Simulation summary

| Crystal | Symmetry | System | Method | Remark | Result |
|---|---|---|---|---|---|
| CdTe (cadmium(II) telluride) | - | Cu at an interstitial site, each chemical potential set to the energy per atom of the pure element | rev-vdW-DF2 with HSE06 band edges | a lower state may be missing; not checked against measurements | energy of defect formation with the Fermi level at the gap centre 0.94 eV; most stable charge state with the Fermi level at midgap 1 e |
| Ge4SSe3 | P-1, no. 2 | H dopant on a Se site, ordered alloy, Wyckoff site 2i with 3 Ge neighbors at an average distance of 2.57 Å, chemical potentials of the pure elements | r2SCAN+rVV10 with HSE06 band edges | not checked against measurements | energy of defect formation with the Fermi level at the gap centre 1.92 eV; most stable charge state with the Fermi level at midgap -1 e |
| gallium aluminum nitride (GaAl7N8) | Cm, no. 8 | Mn dopant on a Ga site, ordered compound, μi set to the pure elements | r2SCAN with HSE06 band edges | not checked against measurements | energy of defect formation with the Fermi level at the gap centre 1.27 eV; most stable charge state with the Fermi level at midgap 0.00 e |
| magnesium zinc selenide (MgZn3Se4) | P-43m, no. 215 | Ru at an interstitial site, ordered compound, μi set to the pure elements | rev-vdW-DF2 with HSE06 band edges | a lower state may be missing; not checked against measurements | energy of defect formation with the Fermi level at the gap centre 3.43 eV; most stable charge state with the Fermi level at midgap 1 e |
| zeta-diniobium pentoxide | - | K at an interstitial site, each chemical potential set to the energy per atom of the pure element | rev-vdW-DF2 with HSE06 band edges | a lower state may be missing; not checked against measurements | energy of defect formation with the Fermi level at the gap centre -0.36 eV; most stable charge state with the Fermi level at midgap 1 e |
| rhombohedral dibismuth triselenide | - | Be dopant on a Bi site, each chemical potential set to the energy per atom of the pure element | r2SCAN+rVV10 with HSE06 band edges | not checked against measurements | energy of defect formation with the Fermi level at the gap centre 0.20 eV; most stable charge state with the Fermi level at midgap -1 e |
| indium aluminum phosphide (InAl3P4) | P-43m, no. 215 | Pt at an interstitial site, ordered compound, μi set to the pure elements | r2SCAN with HSE06 band edges | a lower state may be missing; not checked against measurements | energy of defect formation with the Fermi level at the gap centre 1.37 eV; most stable charge state with the Fermi level at midgap 0.00 e |
| PbZrO3 (lead(II) zirconate) | Pbam, no. 55 | Pt at an interstitial site, each chemical potential set to the energy per atom of the pure element | rev-vdW-DF2 with HSE06 band edges | a lower state may be missing; not checked against measurements | energy of defect formation with the Fermi level at the gap centre 2.43 eV; most stable charge state with the Fermi level at midgap 0.00 e |
| rhombohedral barium metatitanate | - | Fe at an interstitial site, each chemical potential set to the energy per atom of the pure element | r2SCAN with HSE06 band edges | a lower state may be missing; not checked against measurements | energy of defect formation with the Fermi level at the gap centre 1.32 eV; most stable charge state with the Fermi level at midgap 3 e |
| luzonite AlAs4Ga3 | - | Ta at an interstitial site, ordered compound, μi set to the pure elements | HSE06 hybrid DFT | a lower state may be missing; a hybrid suits this metal reservoir poorly; not checked against measurements | energy of defect formation with the Fermi level at the gap centre 3.72 eV; most stable charge state with the Fermi level at midgap 2 e; formation energy E_f of the defect with charge +2 for a Fermi level at the top of the valence band 2.05 eV; formation energy E_f of the defect with charge +1 for a Fermi level at the top of the valence band 2.96 eV; formation energy E_f of the defect with charge 0 for a Fermi level at the top of the valence band 4.27 eV |
| 3R-moly disulfide | - | Ir dopant on a Mo site, each chemical potential set to the energy per atom of the pure element | HSE06 hybrid DFT | a hybrid suits this metal reservoir poorly; not checked against measurements | energy of defect formation with the Fermi level at the gap centre 4.13 eV; most stable charge state with the Fermi level at midgap 0.00 e; formation energy E_f of the defect with charge +1 for a Fermi level at the top of the valence band 3.73 eV; formation energy E_f of the defect with charge 0 for a Fermi level at the top of the valence band 4.13 eV; formation energy E_f of the defect with charge -1 for a Fermi level at the top of the valence band 4.95 eV; formation energy E_f of the defect with charge -2 for a Fermi level at the top of the valence band 6.20 eV |
| α-GeSe | Pnma | Nb on Ge's site, with the pure elements as reservoirs | r2SCAN+rVV10 with HSE06 band edges | not checked against measurements | energy of defect formation with the Fermi level at the gap centre 0.20 eV; most stable charge state with the Fermi level at midgap 0.00 e |
| galena (lead monosulfide) | - | C at an interstitial site, each chemical potential set to the energy per atom of the pure element | HSE06 hybrid DFT | a lower state may be missing; not checked against measurements | energy of defect formation with the Fermi level at the gap centre 4.67 eV; most stable charge state with the Fermi level at midgap 0.00 e; formation energy E_f of the defect with charge +4 for a Fermi level at the top of the valence band 3.41 eV; formation energy E_f of the defect with charge +3 for a Fermi level at the top of the valence band 3.69 eV; formation energy E_f of the defect with charge 0 for a Fermi level at the top of the valence band 4.67 eV; formation energy E_f of the defect with charge -1 for a Fermi level at the top of the valence band 5.30 eV |
| HfZrO4 (hafnium zirconate) | Cmmm, no. 65 | Mn at an interstitial site, each chemical potential set to the energy per atom of the pure element | HSE06 hybrid DFT | a lower state may be missing; a hybrid suits this metal reservoir poorly; not checked against measurements | energy of defect formation with the Fermi level at the gap centre -0.25 eV; most stable charge state with the Fermi level at midgap 2 e; formation energy E_f of the defect with charge +4 for a Fermi level at the top of the valence band -9.63 eV; formation energy E_f of the defect with charge +3 for a Fermi level at the top of the valence band -8.27 eV; formation energy E_f of the defect with charge +2 for a Fermi level at the top of the valence band -5.61 eV; formation energy E_f of the defect with charge +1 for a Fermi level at the top of the valence band -1.46 eV |
| Al8As7Sb | F-43m, no. 216 | Cu at an interstitial site, ordered compound, μi set to the pure elements | r2SCAN with HSE06 band edges | a lower state may be missing; not checked against measurements | energy of defect formation with the Fermi level at the gap centre 1.24 eV; most stable charge state with the Fermi level at midgap 1 e |
| Mg3CdTe4 | P-43m | Pt on Cd's site, an ordered alloy, with the pure elements as reservoirs | r2SCAN+rVV10 with HSE06 band edges | not checked against measurements | energy of defect formation with the Fermi level at the gap centre 2.57 eV; most stable charge state with the Fermi level at midgap 0.00 e |
| scandium aluminum nitride (ScAl7N8) | Cm, no. 8 | Li dopant on a Sc site, ordered compound, μi set to the pure elements | rev-vdW-DF2 with HSE06 band edges | not checked against measurements | energy of defect formation with the Fermi level at the gap centre 3.89 eV; most stable charge state with the Fermi level at midgap -2 e |
| GaAl3P4 | P-43m | Y on Ga's site, an ordered alloy, with the pure elements as reservoirs | rev-vdW-DF2 with HSE06 band edges | not converged with the cell's size; not checked against measurements | energy of defect formation with the Fermi level at the gap centre -0.25 eV; most stable charge state with the Fermi level at midgap 0.00 e |
| In3AlAs4 | P-43m | Sc on Al's site, an ordered alloy, with the pure elements as reservoirs | r2SCAN+rVV10 with HSE06 band edges | not checked against measurements | energy of defect formation with the Fermi level at the gap centre -0.79 eV; most stable charge state with the Fermi level at midgap 0.00 e |
| indium aluminum arsenide (InAl3As4) | P-43m, no. 215 | Be dopant on an Al site, ordered compound, μi set to the pure elements | HSE06 hybrid DFT | not checked against measurements | energy of defect formation with the Fermi level at the gap centre 0.83 eV; most stable charge state with the Fermi level at midgap -1 e; formation energy E_f of the defect with charge -1 for a Fermi level at the top of the valence band 1.91 eV |
| cubic calcium difluoride | - | Be dopant on a Ca site, each chemical potential set to the energy per atom of the pure element | r2SCAN with HSE06 band edges | not checked against measurements | energy of defect formation with the Fermi level at the gap centre 3.94 eV; most stable charge state with the Fermi level at midgap 0.00 e |
| Al2AsSb | P-4m2, no. 115 | Gd dopant on an Al site, ordered compound, μi set to the pure elements | HSE06 hybrid DFT | the guest's 4f shell is frozen; not checked against measurements | energy of defect formation with the Fermi level at the gap centre -0.23 eV; most stable charge state with the Fermi level at midgap 0.00 e; formation energy E_f of the defect with charge 0 for a Fermi level at the top of the valence band -0.23 eV |
| magnesium aluminium oxide spinel | - | Zr dopant on an Al site, each chemical potential set to the energy per atom of the pure element | r2SCAN with HSE06 band edges | not checked against measurements | energy of defect formation with the Fermi level at the gap centre 0.32 eV; most stable charge state with the Fermi level at midgap 1 e |
| FeSi-type ruthenium monosilicide | - | Li at an interstitial site, each chemical potential set to the energy per atom of the pure element | rev-vdW-DF2 with HSE06 band edges | an unsure finite-size correction; a lower state may be missing; not checked against measurements | energy of defect formation with the Fermi level at the gap centre 2.63 eV; most stable charge state with the Fermi level at midgap 1 e |